Simulation summary

formula & space group & method & remark & net magnetic moment [μB per atom] \\
\hline
orthorhombic ZnAl2GeN4 & No. 31 & r2SCAN meta-GGA & - & 0.00 \\
orthorhombic La2VO5 & No. 19 & r2SCAN+U & the magnetic order is undecided & 0.12 \\
trigonal La2NiSnS6 & No. 164 & r2SCAN+rVV10 & - & 0.00 \\
α-CsHF2 & No. 140 & r2SCAN meta-GGA & - & 0.00 \\